First-principles data

Compound & Symmetry & Case & Method & Remark & Result \\
\hline
Ti4Mo & I4/m & - & DFT (PBEsol) & - & volume per atom 16 A^3/atom \\
CaYIn6 & P4/mmm & La-for-Y substitution, 1 in 4 & vdW-DF-cx & doubtful: it includes the strain energy of another functional's geometry & substitution energy 0.0 eV \\
InGa2P2Sb & Cm & - & DFT (r2SCAN) & - & CBM effective mass 0.08 m_e \\
D022 TiAl3 & I4/mmm & - & DFT (PBEsol) & - & density of states within about 0.4 eV of the Fermi energy 0.450 states/eV per atom \\
MgBi2Te4 & R-3m & - & DSH & - & calculated largest energy gap near the Fermi level 1.116 eV; calculated E_gap (HOMO-LUMO) 1.116 eV \\
alpha-PbO2-type MgF2 & - & Ag-for-Mg substitution, 1 in 8 & optPBE-vdW & - & total spin moment ms of the cell 0.999 Bohr magnetons; largest local magnetic moment (spin contribution) 0.603 Bohr magnetons \\
CoPdSi & P4/nmm & neutral Si-on-Pd antisite defect, 24-atom cell & hybrid DFT (HSE06) & - & density of states within about 0.4 eV of the Fermi energy 0.303 states/eV per atom \\
MgAl2O4 & Cmcm & Ni-for-Al substitution, 1 in 20 & DFT-LDA & doubtful: it includes the strain energy of another functional's geometry & substitution energy 6.1 eV \\
RuPtNi3Al5 (110) surface & P4mm & 8.4 Å film & DFT (PBEsol) & - & calculated band gap 0.0 eV \\
4H(a)-TaSe2 & - & Sr-for-Ta substitution (site 3 of 3), 1 in 16 & SevenNet-l3i5 (machine-learned potential) & doubtful: it includes the strain energy of another functional's geometry & substitution energy 1.0 eV \\
Zr5Te6 & P-3m1 & - & r2SCAN+SOC & - & density of states within about 0.4 eV of the Fermi energy 0.560 states/eV per atom \\
Nb6VPt & I4/mmm & neutral Pt vacancy, 32-atom cell & GAM & - & density of states within about 0.4 eV of the Fermi energy 1.100 states/eV per atom \\
Al2PSb & R3m & neutral Al-on-Sb antisite defect (site 1 of 2), 72-atom cell, from the pure elements & AM05 & doubtful: it includes the strain energy of another functional's geometry & defect formation enthalpy ΔHf 1.9 eV \\
MgGeAsP & I212121 & - & DFT-LDA & doubtful & CBM effective mass 0.25 m_e \\
Mg3PtPd2Ga3 & P-62m & (10-10) surface, 12.0 Å film & DFT (PBEsol) & doubtful & density of states within about 0.2 eV of the Fermi energy 0.430 states/eV per atom \\
Ga2AlBAs4 & R3m & (11-20) surface, 9.6 Å film & DFT (PBEsol) & - & specific surface energy 0.6 J m-2 \\
B6P5As & Cm & - & DFT (r2SCAN) & - & a 16.80 Å; b-axis lattice constant 3.235 Å; lattice constant c 5.604 Å \\
CsAsH (010) surface & C2/m & 8.5 Å film & hybrid DFT (HSE06) & - & calculated band gap 0.5 eV \\
MgY3Ni8 & Cm & neutral missing Y atom (next to 12 Ni and 4 Y), 36-atom cell & hybrid DFT (HSE06) & - & density of states within about 0.4 eV of the Fermi energy 0.542 states/eV per atom \\
VCl2I & Amm2 & - & HSE06+D3(BJ) & - & density of states within about 0.4 eV of the Fermi energy 0.001 states/eV per atom; largest local magnetic moment (spin contribution) 1.865 Bohr magnetons \\
Mg2YAu2 & I4/mmm & Ag-for-Au substitution, 1 in 10 & DFT (r2SCAN) & - & a 4.100 Å; lattice constant c 12.73 Å; average distance from the impurity site to the 5 nearest atoms 2.761 Å; relative change in volume per atom 0.366 % \\
Cd2Zn4S3Se3 & Pm & In-for-Zn substitution (site 1 of 4), 1 in 8 & DFT-LDA & doubtful: it includes the strain energy of another functional's geometry & substitution energy 1.2 eV \\
HfW2O8 & P-3m1 & - & rev-vdW-DF2 & - & calculated band gap 3.7 eV \\
Cs2InBr5 & I4mm & - & PET-OMat-S+D3(BJ) (machine-learned potential) & - & compression modulus 10 GPa \\
Mn2Fe3Co2 (110) surface & C2/m & 3.8 Å film & PBEsol+DMFT & - & largest lasting magnetic moment of any d shell in the paramagnetic regime 3.724 Bohr magnetons; largest equal-time local magnetic moment of any d shell 3.839 Bohr magnetons \\
Pt4Cd3Al & Fmmm & - & hybrid DFT (HSE06) & - & calculated band gap 0.0 eV \\
SbP3 & R3 & - & DFT (PBEsol) & - & volume per atom 22 A^3/atom \\
Sr2RhZn & R3m & (11-20) surface, 6.5 Å film & r2SCAN+D3(BJ) & - & specific surface energy 0.8 J m-2 \\
Mo5RuPtAl & Pmm2 & Ni-for-Pt substitution, 1 in 4 & MACE-MPA-0 (machine-learned potential) & - & substitution energy 0.6 eV \\
Ir4Co & - & (0001) surface slab, about 11 Å thick ({111} on the underlying cubic axes), with Rh for the outermost Ir & DFT (r2SCAN) & - & density of states within about 0.2 eV of the Fermi energy 1.248 states/eV per atom; near-EF spin polarization -10.09 %; largest local magnetic moment (spin contribution) 1.877 Bohr magnetons \\
Rh2CoNi5Ag4 & P1 & - & hybrid DFT (HSE06) & doubtful: it includes the strain energy of another functional's geometry & enthalpy of formation 0.1 eV atom⁻¹ \\
MgCu6Zn6 (10-11) surface & P6/mmm & 11.4 Å film & DFT (r2SCAN) & - & calculated band gap 0.0 eV \\